Calculated properties

The band of the antisymmetric deformation of CH3 bonded to Si (2 modes per cell) at the reacting site after the step SiH3CH3(g) → SiH2CH3* + H* (at two bonded surface atoms (bare Ge and bare Ge)) on otherwise H-covered Si(110) (1.3 nm² cell) was studied in rev-vdW-DF2 (remark: the product may have lower forms), where its ω_harm (intensity-weighted mean) equals 1402 cm-1. Interstitial Cd in MoN [Pnma] was studied in optB86b-vdW on r2SCAN geometries (remark: not checked against measurements; the perfect host can distort, which makes this less sure; it pushes an atom of Mo off its site), where its heat of solution of Cd from bulk cadmium equals 10.90 eV. A pair made of a silicon atom occupying a hafnium lattice site and a niobium atom occupying a hafnium lattice site in monoclinic HfO2 (charge -2, spin 1/2, about C1 symmetry, nucleus: O with 1 Si at 1.70 Å and 2 Hf at 2.11 to 2.15 Å, 4.55 Å from the atom with the most spin) was studied in PBEsol on HSE06 geometries (remark: may be spin-contaminated), where its ¹⁷O A_iso equals 26.9 MHz, its electron–nuclear dipolar coupling constant T for ¹⁷O (A∥ = A_iso + 2T) equals 6.85 MHz, its ¹⁷O quadrupole coupling constant equals 2.20 MHz and its net spin within the atom's Voronoi cell equals -0.040 electrons. Titanium atoms randomly occupying zirconium lattice sites in ZrN [Fm-3m] (6% of Zr sites, equivalent to 2.9 per 100 total lattice sites) was studied in r2SCAN on PBEsol geometries, where its density of states at the Fermi level equals 0.33 states/(eV atom). one P atom on free-standing monolayer 1H-WSe2 with two Se vacancies, one in each face and as close as they can be was studied in transition-state theory on rev-vdW-DF2 on r2SCAN+rVV10 geometries (remark: not checked against measurements; bonds of the sheet break open; only between two bound sites, not for getting free; leaving the opening costs more; rough, by a factor of ten or more; no tunnelling), where its log10 k (k in s⁻¹) for crossing the sheet's penetration barrier at 25 °C, starting from the landing site equals -10.0 and its log10 k (k in s⁻¹) for crossing the sheet's penetration barrier at 400 °C, starting from the landing site equals 2.7. Within LAK on r2SCAN geometries, a Ga atom (bonded to 5 O; 3.19 Å from the defect) at interstitial H (charge -1; as a hydroxyl; nearest metals Ga at 2.4 Å, In at 2.8 Å, In at 3.0 Å, In at 3.2 Å and Ga at 3.2 Å) in amorphous In-Ga-Zn oxide (In:Ga:Zn = 3:2:1) (remark: such values missed their lab check; a learned potential made the glass; it may ionize in a larger cell; metals trap two of the electrons, and in HSE06 such forms are almost never as stable as charge +1; includes a lasting rearrangement of the glass; the sign means little, as η is near 1) is found to have a ⁷¹Ga QCC (C_Q) of 23.7 MHz. One impact of a neutral 5 eV H atom on clean Si0.5Ge0.5(100) with the p(2×2) buckled-dimer reconstruction (incident along the normal, aimed at a point 0.1 Å from the highest Si atom, on a line that passes 0.10 Å from Si 0.9 Å below the top and 1.97 Å from Ge 3.1 Å below the top, slab at 0 K) was studied in r2SCAN molecular dynamics (remark: not checked against measurements; one trajectory, not a mean), where its reflected H kinetic energy equals 4.52 eV, its kinetic energy of reflected hydrogen normalised to its impact energy (E/E0) equals 90.4 %, its exit angle of the scattered H from the surface normal equals 20 degrees and its deflection angle of the reflected H from its incoming direction equals 160 degrees. the gas-phase reaction TiFI3 + HF → TiF2I2 + HI was studied in transition-state theory with Eckart tunneling on r2SCAN-D4//ωB97X-D3(BJ) (remark: the same calculation in ωB97M-V missed its lab check on rates), where its log₁₀ of the rate coefficient in cm³ molecule⁻¹ s⁻¹ at 100 °C in the high-pressure limit equals -15.0, its log₁₀ of the rate coefficient in cm³ molecule⁻¹ s⁻¹ at 200 °C in the high-pressure limit equals -14.5, its log₁₀ of the rate coefficient in cm³ molecule⁻¹ s⁻¹ at 300 °C in the high-pressure limit equals -14.1 and its log₁₀ of the rate coefficient in cm³ molecule⁻¹ s⁻¹ at 400 °C in the high-pressure limit equals -13.8. O-site vacancy in 5:1 Ga:Zn amorphous oxide (cation atomic ratio) (electron chemical potential at the CBM, 32 sampled sites that can bind excess electrons) was studied in HSE06 (relaxed in HSE06) (remark: a learned potential made the glass; not checked against measurements), where its percentage of sites favoring the +2 charge state energetically equals 6 %. The band of the symmetric N-C stretch of CH3 bonded to N (mixed with the rock of CH3 bonded to N; Si-N stretch of N bonded to two C and Si; the higher in wavenumber of 2 such; one mode per cell) at the reacting site after the step O-SiMe3* + SiH(NMe2)3 → O-SiH(NMe2)2* + SiMe3(NMe2) (earlier: SiMe3(NMe2) binds at O-H and loses NMe2 as HNMe2) on OH-terminated α-cristobalite SiO2(101) with 4.9 single Si-OH groups per nm² (cell area 1.6 nm²) was studied in r2SCAN+rVV10 (remark: not checked against measurements; the product may have lower forms), where its infrared intensity I⊥ (per cell, field perpendicular to the surface plane) equals 18 km/mol. an antiparallel bilayer of CdI2-type ZnCl2 on GaS with its upper layer shifted 5/12 of the cell's long diagonal from AbbA AcB stacking (sites lettered from the bottom, anions in capitals, strained to a common lattice, AbbA BaC is at 1/3) was studied in r2SCAN+rVV10 (remark: not checked against measurements), where its E_rel (reference stacking: AbbA BaC) equals 6.51 meV per unit cell, its interlayer separation measured between the facing planes of atoms equals 3.211 angstrom and its dipole potential step (upper vacuum relative to lower vacuum) equals 67.8 mV. Within DFT (LDA), vacancy-compensated Y-doped HfO2 in the antipolar Pbca structure, 12.5% Y on cation sites, 3.12% V_O on O sites (Hf28Y4O62 SQS supercell, one configuration, matched to the polar phase's (111) plane at 0% biaxial strain, own lowest-energy orientation) (remark: not checked against measurements) is found to have a film energy relative to the polar orthorhombic phase (Pca2_1) film of -3.7 meV per formula unit.